Relaxed structures from a DFT study of CoCp2 adsorbed on bare cubic TaN(100), distorted

They can include metastable forms and reference structures, such as a clean host or a free molecule. Learned potentials proposed many of the starting structures, and made any amorphous part.

A slab (C10CoH10N48Ta48, net moment 0.2 μB), relaxed in r2SCAN+rVV10 with the first 32 atoms held:
117
Lattice="12.4087 0 0 0 12.4087 0 0 0 26" pbc="T T F"
N 0 0 5
N 3.102 0 5
N 6.204 0 5
N 9.306 0 5
Ta 1.551 1.551 5
Ta 4.653 1.551 5
Ta 7.755 1.551 5
Ta 10.858 1.551 5
N 0 3.102 5
N 3.102 3.102 5
N 6.204 3.102 5
N 9.306 3.102 5
Ta 1.551 4.653 5
Ta 4.653 4.653 5
Ta 7.755 4.653 5
Ta 10.858 4.653 5
N 0 6.204 5
N 3.102 6.204 5
N 6.204 6.204 5
N 9.306 6.204 5
Ta 1.551 7.755 5
Ta 4.653 7.755 5
Ta 7.755 7.755 5
Ta 10.858 7.755 5
N 0 9.306 5
N 3.102 9.306 5
N 6.204 9.306 5
N 9.306 9.306 5
Ta 1.551 10.858 5
Ta 4.653 10.858 5
Ta 7.755 10.858 5
Ta 10.858 10.858 5
Ta 9.152 0.004 7.127
N 4.587 1.361 7.111
N 10.861 1.376 7.124
N 1.562 1.742 7.131
Ta 9.46 3.095 7.112
N 1.559 4.477 7.102
N 7.749 4.486 7.137
N 4.616 4.816 7.097
Ta 2.896 6.214 7.069
Ta 9.136 6.205 7.128
N 4.616 7.604 7.14
N 1.553 7.949 7.116
N 7.744 7.915 7.115
Ta 6.037 9.309 7.146
Ta 9.453 9.313 7.117
N 1.557 10.652 7.109
N 7.766 10.694 7.115
N 4.595 11.039 7.114
Ta 2.892 12.4 7.144
Ta 6.277 0.009 7.231
N 7.77 1.723 7.161
Ta 3.308 3.1 7.159
Ta 6.057 3.09 7.177
N 10.84 4.83 7.189
N 10.833 7.586 7.155
Ta 3.307 9.295 7.167
N 10.847 11.031 7.162
Ta 0.145 12.4 7.217
Ta 12.302 3.128 7.277
Ta 0.145 6.205 7.276
Ta 6.23 6.22 7.297
Ta 12.291 9.299 7.273
Ta 1.465 1.526 9.22
Ta 4.768 1.464 9.222
Ta 7.625 1.458 9.247
Ta 10.944 1.627 9.208
N 3.095 6.24 9.152
Ta 10.96 7.846 9.236
Ta 10.964 10.794 9.239
Ta 1.465 10.883 9.212
Ta 4.754 10.962 9.211
Ta 7.641 11.003 9.211
N 3.114 3.077 9.309
Ta 10.94 4.575 9.257
Ta 7.622 4.745 9.257
Ta 7.6 7.635 9.331
Ta 1.495 7.692 9.294
N 3.139 9.337 9.306
N 9.316 9.322 9.33
N 3.067 0.006 9.44
N 9.308 0.015 9.378
N 9.299 3.105 9.361
Ta 1.485 4.693 9.37
Ta 4.688 4.712 9.405
N 9.278 6.198 9.381
N 6.214 9.352 9.387
Ta 4.802 7.6 9.549
N 12.357 0.007 9.639
N 6.212 3.093 9.554
N 12.289 6.202 9.602
N 0.059 3.095 9.692
N 0.071 9.312 9.713
N 6.196 12.405 9.937
N 6.288 6.105 10.131
C 3.807 5.235 11.416
H 8.938 8.353 11.448
C 2.245 5.133 11.454
C 4.109 6.764 11.608
Co 6.226 7.166 11.703
C 1.776 6.499 11.777
C 2.784 7.422 11.797
H 0.748 6.727 12.044
C 8.084 7.992 12.012
H 1.853 4.371 12.138
H 2.663 8.465 12.073
H 4.268 4.657 12.229
H 6.861 9.856 12.331
H 8.635 5.862 12.47
H 4.642 6.885 12.585
C 7.068 8.829 12.595
C 8.008 6.714 12.69
C 6.401 8.075 13.585
C 6.992 6.771 13.659
H 5.565 8.422 14.175
H 6.686 5.969 14.313
